Q: What does PBEsol give for CsLiCdF6 (P312, No. 149)?
A: The lowest zone-centre optic mode frequency (negative when imaginary) is 53.23 1/cm.

Q: What does PBEsol give for V3Si5Ge (C2)?
A: The volume is 12.7 Å^3/atom.